| Compound | Space group | Case | Method | Remark | Result |
|---|---|---|---|---|---|
| TiPt12Sn3 | P4/mmm | - | DFT (PBEsol) | - | density of states within about 0.4 eV of the Fermi energy 0.367 states/eV per atom |
| FeCo3B2 | Fmm2 | - | DFT (r2SCAN) | - | density of states within about 0.4 eV of the Fermi energy 0.574 states/eV per atom; near-EF spin polarization -58.01 %; largest atomic spin magnetic moment 2.692 μ_B |
| Rh7Ni2(10-10) surface | P-31m | 7.9 Å thick film | r2SCAN+rVV10 | - | calculated band gap 0.0 eV |
| VRh2Ga | P4/mmm | neutral Ga-on-Rh antisite, 32-atom cell | HSE12s | - | density of states within about 0.4 eV of the Fermi energy 0.372 states/eV per atom |
| Pt7Pd | Fm-3m | Au_Pt (next to 12 Pt), 1-in-28 replacement | optB86b-vdW | - | density of states within about 0.4 eV of the Fermi energy 1.542 states/eV per atom |
| Mg2NiO3(11-20) surface | P-3m1 | 8.9 Å thick film | DFT (r2SCAN) | - | conduction band minimum below the vacuum level 3.4 eV |
| Ba2HgSb2 | Cmc21 | - | hybrid DFT (HSE06) | - | formation enthalpy -1.0 eV/atom |
| La2IrRhB2N2 | P-4m2 | - | optB88-vdW | doubtful: it includes the strain energy of another functional's geometry | formation enthalpy -1.2 eV/atom |
| Mg8Bi(100) surface | I4/mmm | 4.9 Å thick film | hybrid DFT (HSE06) | - | calculated band gap 0.0 eV |
| UWB4 | Cmmm | - | DFT (r2SCAN) | doubtful | formation enthalpy -0.5 eV/atom |
| CsRb2TcO4 | I-42m | - | hybrid DFT (HSE06) | - | formation enthalpy -1.6 eV/atom |
| BaMo2F8 | Immm | - | DFT (r2SCAN) | not the ground state | largest atomic spin magnetic moment 1.925 μ_B |
| In6Al2P5Sb3 | Pm | neutral V_In (site 6 of 6), 32-atom host supercell | HSE03 | doubtful: the moment doesn't fit the electron count, so bands are partly filled on this k-mesh | calculated ε(lowest unoccupied) − ε(highest occupied) 0.000 eV; net spin magnetic moment per cell 1.749 μ_B; largest atomic spin magnetic moment 0.290 μ_B |
| Hf2Co3Si4 | P21/c | - | DFT (r2SCAN) | - | formation enthalpy -0.7 eV/atom |
| Zn7S3Te4 | Imm2 | - | MACE-MPA-0 (machine-learned potential) | - | bulk modulus B0 46 GPa |
| PbTiO3 | C2/m | (010) surface, 3.8 Å film | hybrid DFT (HSE06) | - | conduction band minimum below the vacuum level 1.9 eV |